## NbZr3C2N2 in R-3m, #166, (11-20) facet, 6.4 Å thin film
DFT-PBEsol results
electron work function: 3.38 eV

## GaNiV in I4mm, #107, (1 1 0) facet, 7.5 Å thin film
DFT (LDA) results
electron work function: 4.47 eV

## Cu8Co in I4/mmm, #139, (1 1 0) facet, 10.6 Å thin film
DFT (LDA) results
electron work function: 4.72 eV

## PdPt in P-6m2, #187, (11-20) facet, 12.2 Å thin film
DFT-r2SCAN results
electron work function: 5.06 eV

## PtAl2, (311) film, about 7 Å thick, with In for the outermost Al
WC results
electron work function: 4.17 eV

## InAuCo in P3m1, #156, (11-20) facet, 4.4 Å thin film
HSEsol results
electron work function: 4.47 eV

## Ga2Ta3Zr in Fmm2, #42, (1 1 0) facet, 6.7 Å thin film
DFT-HSE06 results
electron work function: 3.97 eV

## WTa2Si2 in P4/mbm, #127, (1 0 0) facet, 13.1 Å thin film
DFT-HSE06 results
electron work function: 4.55 eV

## NbAsSe5 in P21/m, #11, two-dimensional crystal, 1 ML
DFT (LDA) results
electron work function: 4.85 eV

## Ag2Au4Pd5 in P-1, #2, (1 0 0) facet, 9.5 Å thin film
DFT (LDA) results
electron work function: 5.23 eV

## In2Cu3 in P-3m1, #164, (0001) facet, 21.5 Å thin film
r2SCAN+rVV10 results
electron work function: 4.11 eV

## TlFe2Se2 in I4/mmm, #139, (1 0 0) facet, 5.4 Å thin film
DFT-HSE06 results
remark: doubtful
electron work function: 3.85 eV

## AlB2 in P6/mmm, #191, (11-20) facet, 7.5 Å thin film
WC results
electron work function: 4.93 eV

## Mn2VNb, (110) slab, about 10 Å thick, with rhenium in place of the outermost manganese
DFT-HSE06 results
electron work function: 5.08 eV

## CoRuSc4 in I422, #97, (1 0 0) facet, 12.5 Å thin film
r2SCAN+rVV10 results
electron work function: 2.76 eV

## MoNb2Ti in Fm-3m, #225, (1 1 0) facet, 6.8 Å thin film
DFT-PBEsol results
electron work function: 4.62 eV